formula & space group & theory & plasma frequency ω$_p$ [eV] & rms Fermi velocity ⟨v_F²⟩^(1/2) [×10⁵ m/s] & resistivity–mean free path product (ρλ) [×10⁻¹⁶ Ω m²] \\
\hline
TbS & Fm$\bar{3}$m, no. 225 & DFT (r2SCAN) & 7.10 & 9.77 & 10.0 \\